Simulation summary

Formula; Symmetry; Case; Theory; Remark; Result
Li₂CrCl₄; C2/m; -; r2SCAN+U; -; isochoric specific heat capacity (298 K) 0.781 J g⁻¹ K⁻¹
CuInO(PO₄); Pnma; T/K = 600; DFT (r2SCAN); -; "wavenumber below which vibrational modes carry 50% of the heat current 52 cm⁻¹; wavenumber below which vibrational modes carry 90% of the heat current 182 cm⁻¹"
Tl₂S; P31m; -; r2SCAN+rVV10; -; calculated Eg of the non-polar reference phase 0.95 eV
Ag₂CdGeS₄; Pna2₁; electrons in the conduction band; r2SCAN+SOC; -; "Seebeck coefficient at 300 K and a carrier concentration of 1e+18 cm⁻³ -271 μV/K; Seebeck coefficient at 300 K and a carrier concentration of 1e+19 cm⁻³ -106 μV/K; Seebeck coefficient at 300 K and a carrier concentration of 1e+20 cm⁻³ -30 μV/K"
Ca₃Si₂P₄; P2₁/c; T/K = 300; DFT (r2SCAN); -; "a-axis κph within one 100 nm crystallite 3.8 W/m·K; grain-interior phonon thermal conductivity parallel to b at 100 nm grain size 3.3 W/m·K; κL ∥ c (within one 100 nm grain) 4.4 W/m·K"
Rb2Sr2(CO3)3; I213; -; DFT (r2SCAN); -; "elastic constant C11 89.6 GPa; elastic constant C12 25.0 GPa; elastic constant C44 14.9 GPa"
NaYS₂; R-3m; T/K = 600; DFT (r2SCAN); -; "force from third-order IFCs as % of that from second-order IFCs at classical thermal displacements 28; percentage contribution of four-phonon processes to the scattering of heat-carrying phonons 19; coherences' conductivity κC as a percentage of total lattice thermal conductivity 7"
HfSnO₃; R-3; T/K = 600; r2SCAN+rVV10; -; "lattice thermal conductivity 5.7 W/m·K; monoisotopic lattice thermal conductivity 5.7 W/m·K; lattice thermal conductivity κL for 100 nm grains 3.2 W/m·K; thermal diffusivity α (lattice only) 2.5 mm²/s; isochoric volumetric heat capacity 2.29 MJ/(m³ K); Cv-weighted anharmonic phonon linewidth as % of frequency 4.3"
WO2F2; Pmc21; electrons; HSE06+SOC; -; "Seebeck coefficient at 600 K and a carrier concentration of 1e+18 cm⁻³ -610 μV/K; Seebeck coefficient at 600 K and a carrier concentration of 1e+19 cm⁻³ -412 μV/K; Seebeck coefficient at 600 K and a carrier concentration of 1e+20 cm⁻³ -214 μV/K; Seebeck coefficient at 600 K and a carrier concentration of 1e+21 cm⁻³ -46 μV/K"
TlHoTe₂; R-3m; -; r2SCAN+rVV10; without LO-TO splitting; ω_max(Γ) 143 cm⁻¹
CuAlSnSe₄; I-4; -; HSE06+SOC; -; intrinsic conductivity normalised by the relaxation time τ at 900 K 0.00043 ×10¹⁸ per Ω m s
Er₃CrS₆; Pnnm; T/K = 300; DFT (r2SCAN); -; "κ-weighted median phonon group velocity for transport along the least conductive direction 1.6 km/s; median heat-carrier lifetime in the least thermally conductive direction 14 ps"